DFT (PBEsol) predicts that Al5P3Sb2(100) [Imm2, orthorhombic] (6.1 Å thin film) has an E_vac − E_CBM of 5.18 eV.
HSE06 hybrid DFT predicts that the neutral Se_{Pb} defect (site 2 of 7) in Pb7Se4Te3 [Cm, monoclinic] (42-atom host supercell) has a calculated maximum bandgap in the neighbourhood of the Fermi energy of 0.500 eV, a calculated occupied-unoccupied gap of 0.500 eV, a total magnetic moment per cell of 2 μ_B and a largest local spin magnetic moment μ_spin of 0.634 μ_B.